* Na10CaIn8TiS20 [P2/m]: HSE06 formation energy with respect to competing phases 23 meV per atom
* Mg2Sc2Te5 [C2/m]: r2SCAN heat of formation -1.25 eV atom⁻¹
* CsCuTe4 [P2_12_12_1]: r2SCAN+rVV10, at 300 K with vibrations r2SCAN volume at 300 K including vibrational effects 35.62 A^3/atom
* GeS4 [C2/c], no spin: r2SCAN+rVV10 heat of formation -0.20 eV atom⁻¹